DFT results

According to DFT (PBE), hexagonal molybdenum phosphide (-2.4% biaxial strain parallel to (0001)) has a wavenumber of the lowest-lying optical phonon at the Brillouin zone centre (negative if imaginary) of 406.3 cm-1.
According to DFT (PBEsol), hexagonal lanthanum oxide [P-3m1, no. 164] ((11-20) biaxial strain, ε<sub>∥</sub> = -4.5%, ε<sub>⊥</sub> = 0) has a static dielectric constant κ of 19.5. As measured, unstrained La2O3 (P-3m1) has a static permittivity of 30 (approximate).